Computed values

## CdTe [F-43m], interstitial Ag at the Te core of the 30° Shockley partial, Burgers vector 1/6⟨112⟩, line along ⟨110⟩, glide plane (111), lowest core structure found, one defect per 18.5 Å of line
DFT (r2SCAN) results
distance from Ag to its nearest atom (in the bulk, charge +1): 2.89 Å
Löwdin charge of Ag (in the bulk, charge +1): 0.49 e

## Si [Fd-3m], Ag on Si's site at the Lomer edge dislocation, Burgers vector 1/2⟨110⟩, line along ⟨110⟩, glide plane (001), core structure: 5/7 ring, one defect per 15.4 Å of line
DFT (r2SCAN) results
remark: the crystal between the cell's cores is strongly sheared
distance from Ag to its nearest atom (at the core, charge -1): 2.53 Å
Löwdin charge of Ag (at the core, charge -1): 0.67 e
distance of its best site from the core's centre (charge -1): 2.9 Å
excess Voronoi volume of its best site in the clean core (charge -1): 20.7 %